Computed values

With r²SCAN+rVV10, we obtain for La2HgS4 [C2/m] a Bader volume averaged over La sites of 21.2 Å3, a Bader volume averaged over Hg sites of 29.8 Å3 and a Bader volume averaged over S sites of 30.3 Å3.

Calculations on rhombohedral O12Ra4ReScW [R3m] with r²SCAN yield a Bader volume averaged over Ra sites of 24.4 Å3, a Bader volume averaged over Sc sites of 8.6 Å3, a Bader volume averaged over W sites of 8.8 Å3, a Bader volume averaged over Re sites of 8.6 Å3 and a Bader volume averaged over O sites of 13.2 Å3.

With r²SCAN, we obtain for monoclinic MnZn11Zr [C2/m] a Bader volume averaged over Zr sites of 16.6 Å3, a Bader volume averaged over Mn sites of 12.8 Å3 and a Bader volume averaged over Zn sites of 14.7 Å3.

With r²SCAN, we obtain for cubic AlRhY4 [F-43m] a Bader volume averaged over Y sites of 20.9 Å3, a Bader volume averaged over Rh sites of 35.1 Å3 and a Bader volume averaged over Al sites of 33.6 Å3.

With r²SCAN, we obtain for monoclinic Ba2GeInPd6 [C2/m] a Bader volume averaged over Ba sites of 27.1 Å3, a Bader volume averaged over Pd sites of 22.6 Å3, a Bader volume averaged over In sites of 22.0 Å3 and a Bader volume averaged over Ge sites of 17.5 Å3.

With r²SCAN, we obtain for tetragonal As2PdRuSr [I-4m2] a Bader volume averaged over Sr sites of 19.3 Å3, a Bader volume averaged over Ru sites of 18.6 Å3, a Bader volume averaged over Pd sites of 18.2 Å3 and a Bader volume averaged over As sites of 22.8 Å3.

Calculations on CaMgIn [P63/mmc] with r²SCAN yield a Bader volume averaged over Ca sites of 16.1 Å3, a Bader volume averaged over Mg sites of 11.6 Å3 and a Bader volume averaged over In sites of 52.9 Å3.

Calculations on tetragonal Si2YZr2 [P4/mbm] with r²SCAN yield a Bader volume averaged over Y sites of 16.6 Å3, a Bader volume averaged over Zr sites of 17.9 Å3 and a Bader volume averaged over Si sites of 23.7 Å3.

Calculations on tetragonal Cs3NaO8 [I-42m] with r²SCAN yield a Bader volume averaged over Cs sites of 36.0 Å3, a Bader volume averaged over Na sites of 8.9 Å3 and a Bader volume averaged over O sites of 17.4 Å3.

With r²SCAN, we obtain for Sc5Ni4Pd [P4/mmm] a Bader volume averaged over Sc sites of 10.9 Å3, a Bader volume averaged over Ni sites of 20.6 Å3 and a Bader volume averaged over Pd sites of 23.8 Å3.

Calculations on orthorhombic CuSi [Pnma] with r²SCAN yield a Bader volume averaged over Cu sites of 12.3 Å3 and a Bader volume averaged over Si sites of 14.8 Å3.

Calculations on monoclinic AuNbNi [C2/m] with r²SCAN yield a Bader volume averaged over Nb sites of 13.7 Å3, a Bader volume averaged over Ni sites of 12.9 Å3 and a Bader volume averaged over Au sites of 18.6 Å3.

With r²SCAN+rVV10, we obtain for orthorhombic GeSSe [Pmm2] a Bader volume averaged over Ge sites of 14.2 Å3, a Bader volume averaged over Se sites of 30.3 Å3 and a Bader volume averaged over S sites of 28.4 Å3.

With r²SCAN+rVV10, we obtain for rhombohedral AmCsSe2 [R-3m] a Bader volume averaged over Cs sites of 38.2 Å3, a Bader volume averaged over Am sites of 21.8 Å3 and a Bader volume averaged over Se sites of 37.3 Å3.

With r²SCAN+rVV10, we obtain for RbK2OBr [P4/mmm] a Bader volume averaged over Rb sites of 28.3 Å3, a Bader volume averaged over K sites of 22.9 Å3, a Bader volume averaged over O sites of 20.8 Å3 and a Bader volume averaged over Br sites of 49.7 Å3.

With r²SCAN, we obtain for monoclinic KO3PtSr [C2/m] a Bader volume averaged over K sites of 18.8 Å3, a Bader volume averaged over Sr sites of 16.3 Å3, a Bader volume averaged over Pt sites of 18.7 Å3 and a Bader volume averaged over O sites of 14.3 Å3.

With r²SCAN, we obtain for orthorhombic O4SnTi [Cmmm] a Bader volume averaged over Ti sites of 7.0 Å3, a Bader volume averaged over Sn sites of 9.7 Å3 and a Bader volume averaged over O sites of 12.7 Å3.

With r²SCAN+rVV10, we obtain for trigonal N2Sb3Sr9 [P-3m1] a Bader volume averaged over Sr sites of 21.9 Å3, a Bader volume averaged over Sb sites of 58.7 Å3 and a Bader volume averaged over N sites of 19.9 Å3.

Calculations on tetragonal Br6CdPbSn [P4_2nm] with r²SCAN+rVV10 yield a Bader volume averaged over Pb sites of 25.4 Å3, a Bader volume averaged over Cd sites of 17.2 Å3, a Bader volume averaged over Sn sites of 23.5 Å3 and a Bader volume averaged over Br sites of 39.9 Å3.

Calculations on rhombohedral Mg3Sn2 [R-3c] with r²SCAN yield a Bader volume averaged over Mg sites of 8.4 Å3 and a Bader volume averaged over Sn sites of 50.2 Å3.

Calculations on orthorhombic AgY6Zn5 [Cmmm] with r²SCAN yield a Bader volume averaged over Y sites of 17.5 Å3, a Bader volume averaged over Ag sites of 30.6 Å3 and a Bader volume averaged over Zn sites of 27.7 Å3.

With r²SCAN+rVV10, we obtain for Y4SbTe3 [Cmmm] a Bader volume averaged over Y sites of 17.2 Å3, a Bader volume averaged over Sb sites of 41.4 Å3 and a Bader volume averaged over Te sites of 41.0 Å3.

Calculations on Chevrel phase LiMo6Se8 [R-3] with r²SCAN yield a Bader volume averaged over Li sites of 4.6 Å3, a Bader volume averaged over Mo sites of 14.0 Å3 and a Bader volume averaged over Se sites of 28.1 Å3.

Calculations on monoclinic P3Ra [P2_1/c] with r²SCAN+rVV10 yield a Bader volume averaged over Ra sites of 30.7 Å3 and a Bader volume averaged over P sites of 24.8 Å3.